Calculations on Ba₂CaWO₆ (barium calcium tungsten oxide) (I4/m) with GGA-PBEsol yield an elastic constant C44 of 29.85 GPa, a Poisson's ratio (Hill average) of 0.321, a longitudinal speed of sound in a polycrystal of 5.302 km/s, a transverse speed of sound in a polycrystal of 2.720 km/s and an elastic Debye temperature of 371.1 K.
Calculations on NaLaHfSnO6 (R3) with SevenNet-l3i5 (machine-learned potential) yield an elastic constant C44 of 55.70 GPa, a highest zone-centre vibration of the computed cell of 756.0 cm⁻¹, an energy of mixing from NaLaSn2O6 and NaLaHf2O6 in the R3 structure of -11.34 meV/atom, a Poisson's ratio (Hill average) of 0.299, a longitudinal speed of sound in a polycrystal of 5.664 km/s and a transverse speed of sound in a polycrystal of 3.032 km/s.
Calculations on BeInAlSe4 (I-4) with PET-OMAD-S (machine-learned potential) yield an elastic constant C44 of 35.52 GPa, a Poisson's ratio (Hill average) of 0.256, a longitudinal speed of sound in a polycrystal of 4.072 km/s, a transverse speed of sound in a polycrystal of 2.330 km/s and an elastic Debye temperature of 268.6 K.
With MACE-MPA-0 (machine-learned potential), we obtain for AgIr2Sn2 (P-3m1) an elastic constant C44 of 38.91 GPa, a Poisson's ratio (Hill average) of 0.374, a longitudinal speed of sound in a polycrystal of 3.679 km/s, a transverse speed of sound in a polycrystal of 1.649 km/s and an elastic Debye temperature of 206.0 K.
Calculations on NiCuRh₄La₂B₂ (I4/mmm) with SevenNet-l3i5 (machine-learned potential) yield an elastic constant C44 of 21.25 GPa, a Poisson's ratio (Hill average) of 0.393, a longitudinal speed of sound in a polycrystal of 4.568 km/s, a transverse speed of sound in a polycrystal of 1.917 km/s and an elastic Debye temperature of 259.9 K.
Calculations on K₃SH (Pm3̄m) with r²SCAN yield an elastic constant C44 of 10.47 GPa, a Poisson's ratio (Hill average) of 0.208, a longitudinal speed of sound in a polycrystal of 4.447 km/s, a transverse speed of sound in a polycrystal of 2.699 km/s and an elastic Debye temperature of 301.6 K.
Calculations on ZnHg₂SeTe₂ (I4̄m2) with PBEsol+D3 yield an elastic constant C44 of 20.51 GPa, a Poisson's ratio (Hill average) of 0.369, a longitudinal speed of sound in a polycrystal of 3.089 km/s, a transverse speed of sound in a polycrystal of 1.409 km/s and an elastic Debye temperature of 153.2 K.
With PET-OMat-S (machine-learned potential), we obtain for La₂Cu₂GeSn (P6̄m2) an elastic constant C44 of 39.23 GPa, a Poisson's ratio (Hill average) of 0.283, a longitudinal speed of sound in a polycrystal of 4.087 km/s, a transverse speed of sound in a polycrystal of 2.248 km/s and an elastic Debye temperature of 259.9 K.
Calculations on ZnIrLa (P6̄m2) with GGA-PBEsol yield an elastic constant C44 of 28.13 GPa.
Calculations on SnIn₂S (I4̄2d) with GGA-PBEsol yield an elastic constant C44 of 22.89 GPa, a highest zone-centre vibration of the computed cell of 227.3 cm⁻¹, a Poisson's ratio (Hill average) of 0.332, a longitudinal speed of sound in a polycrystal of 3.514 km/s, a transverse speed of sound in a polycrystal of 1.763 km/s and an elastic Debye temperature of 188.4 K.
Calculations on Cu₂Sc₂C (R3̄m) with PET-OMat-S (machine-learned potential) yield an elastic constant C44 of 39.59 GPa, a Poisson's ratio (Hill average) of 0.324, a longitudinal speed of sound in a polycrystal of 5.301 km/s, a transverse speed of sound in a polycrystal of 2.705 km/s and an elastic Debye temperature of 361.1 K.
Calculations on Al₂VHf₃C₂ (P3m1) with MACE-MPA-0 (machine-learned potential) yield an elastic constant C44 of 91.74 GPa, a Poisson's ratio (Hill average) of 0.244, a longitudinal speed of sound in a polycrystal of 5.468 km/s, a transverse speed of sound in a polycrystal of 3.183 km/s and an elastic Debye temperature of 421.8 K.
Calculations on AuNaLi₂O (P4/mmm) with MACE-MPA-0 (machine-learned potential) yield an elastic constant C44 of 23.67 GPa, a Poisson's ratio (Hill average) of 0.254, a longitudinal speed of sound in a polycrystal of 3.882 km/s, a transverse speed of sound in a polycrystal of 2.229 km/s and an elastic Debye temperature of 298.5 K.
Calculations on Mg₂ScSb (P4/mmm) with PET-OMAD-S (machine-learned potential) yield an elastic constant C44 of 34.77 GPa and a Poisson's ratio (Hill average) of 0.308.
With MACE-MPA-0 (machine-learned potential), we obtain for BiSc₂NaO₆ (R3) an elastic constant C44 of 50.89 GPa, a Poisson's ratio (Hill average) of 0.300, a longitudinal speed of sound in a polycrystal of 6.022 km/s, a transverse speed of sound in a polycrystal of 3.216 km/s and an elastic Debye temperature of 452.4 K.
With MACE-MPA-0 (machine-learned potential), we obtain for YNi2Ga2C (P4/mmm) an elastic constant C44 of 64.68 GPa, a Poisson's ratio (Hill average) of 0.288, a longitudinal speed of sound in a polycrystal of 5.156 km/s, a transverse speed of sound in a polycrystal of 2.811 km/s and an elastic Debye temperature of 387.1 K.